Simulation summary

According to ωB97M-V/SMD//B3LYP-D4 with no outer waters, the [SiF6]²⁻ anion in water (singlet with an octahedral ligand arrangement) has an intrinsic atomic orbital charge on Si of 2.02 e and a mean intrinsic atomic orbital charge per F ligand of -0.67 e. According to ωB97M-V/SMD//B3LYP-D4 with no outer waters, the neutral complex [Si(C6H5O2)2(OH)2] in water (tetrahedral, singlet, ligand bound by 2 phenolic O, protonated at phenolic O ×2; ligand, in any protonation state: catecholate) has an intrinsic atomic orbital charge on Si of 1.95 e, a mean intrinsic atomic orbital charge per catecholate ligand of -0.50 e, a mean intrinsic atomic orbital charge per hydroxide ligand of -0.48 e and an intrinsic atomic orbital charge on the most positive H of 0.432 e.